* polar orthorhombic (Pca21) ZrO2 with Be on 3.12% of the cation sites and compensating vacancies on 1.56% of the O sites, fully relaxed Zr31BeO63 supercell, one special quasi-random structure: r²SCAN+rVV10 mean Born dynamical charge of Be 1.99 e, mean Born dynamical charge of Zr 5.36 e, mean Born dynamical charge of O -2.67 e
* polar orthorhombic (Pca21) ZrO2 with Be on 3.12% of the cation sites and compensating vacancies on 1.56% of the O sites, (111) layer biaxially strained by +2%, one Zr31BeO63 quasirandom cell, no configurational averaging: r²SCAN+rVV10 mean Born dynamical charge of Be 1.97 e, mean Born dynamical charge of Zr 5.35 e, mean Born dynamical charge of O -2.66 e
* polar orthorhombic (Pca21) HfO2 with Be on 3.12% of the cation sites and compensating vacancies on 1.56% of the O sites, (111) layer biaxially strained by +2%, one Hf31BeO63 quasirandom cell, no configurational averaging: r²SCAN+rVV10 mean Born dynamical charge of Be 1.97 e, mean Born dynamical charge of Hf 5.18 e, mean Born dynamical charge of O -2.58 e
* monoclinic P21/c Hf0.5Zr0.5O2 with 3.12% cation-site Be doping and 1.56% of O sites vacant for charge compensation, epitaxially strained to the (001) plane of the polar phase at +2% biaxial strain, in its own lowest-energy orientation, single Zr16Hf15BeO63 SQS: r²SCAN+rVV10 mean Born dynamical charge of Be 2.03 e, mean Born dynamical charge of Hf 5.16 e, mean Born dynamical charge of Zr 5.22 e, mean Born dynamical charge of O -2.59 e